According to r2SCAN+rVV10, orthorhombic Ba2PtAs3 (space group Fmmm, No. 69) has an ε2 at 3 eV excluding the intraband (Drude) term of 9.3 and an ε2 at 5 eV excluding the intraband (Drude) term of 6.8.
At the r2SCAN level, Y2Ir3CuGe4 (space group P-4m2) shows an enthalpy of formation of -0.72 eV per atom.